{"formula": "Cu2NiO3", "sg": "Cmmm, no. 65", "xc": "r2SCAN+U", "formation energy [eV/atom]": -0.68}
{"formula": "ZrMnP2S", "sg": "Pbcm, no. 57", "case": "no spin", "xc": "r2SCAN+rVV10", "formation energy [eV/atom]": -0.74}
{"formula": "Na7CuOs4Ta4O24", "sg": "R3", "xc": "r2SCAN+U", "formation energy [eV/atom]": -2.16}
{"formula": "Mg2(CH2O2N)(BO3)", "sg": "Ama2, no. 40", "xc": "r2SCAN+rVV10", "formation energy [eV/atom]": -1.92}
{"formula": "GaTi3O6", "sg": "P6_3/mcm, no. 193", "xc": "r2SCAN+U", "formation energy [eV/atom]": -2.74}
{"formula": "CrThS3", "sg": "Pnma, no. 62", "xc": "r2SCAN", "formation energy [eV/atom]": -1.75}
{"formula": "GeSb6I2", "sg": "P-3m1, no. 164", "xc": "r2SCAN+rVV10", "formation energy [eV/atom]": -0.07}
{"formula": "NiGe", "sg": "P2_13, no. 198", "xc": "r2SCAN", "formation energy [eV/atom]": -0.08}
{"formula": "CuHgF7", "sg": "P2_1, no. 4", "xc": "SCAN", "formation energy [eV/atom]": -1.31}
{"formula": "BPN2", "sg": "Pmn2_1, no. 31", "xc": "r2SCAN", "formation energy [eV/atom]": -0.64}
{"formula": "NaGaTe2", "sg": "I-42d, no. 122", "xc": "HSE06", "formation energy [eV/atom]": -0.71}
{"formula": "Co5Al", "sg": "Cmmm, no. 65", "xc": "r2SCAN", "formation energy [eV/atom]": -0.15}
{"formula": "Mn11Pb2As6", "sg": "P-3m1", "xc": "r2SCAN", "formation energy [eV/atom]": -0.29}
{"formula": "Ag4Se", "sg": "P21/m", "xc": "r2SCAN+rVV10", "formation energy [eV/atom]": -0.06}
{"formula": "Sc2IrO5", "sg": "C2/c, no. 15", "xc": "HSE06", "formation energy [eV/atom]": -2.55}
{"formula": "Ba4CuO4", "sg": "R-3m", "xc": "r2SCAN", "formation energy [eV/atom]": -2.23}